1. alpha-cristobalite SiO2 (101) surface carrying 4.9 × 10¹⁴ single silanols/cm², gain peak (mostly the symmetric C-H stretch of CH2 bonded to C and Mo) in the infrared difference spectrum (after less before, reacting groups only, field normal to the surface, 20 cm-1 line width) of the step O-MoCl4* + AlEt3 → O-MoEtCl3* + AlEt2Cl (earlier: MoCl5 binds at O-H and loses Cl as HCl), supercell cross-section 1.6 nm²: r2SCAN+rVV10 (remark: such values missed their lab check in r2SCAN+rVV10; the product may have lower forms) band position (harmonic approximation) 3052 cm⁻¹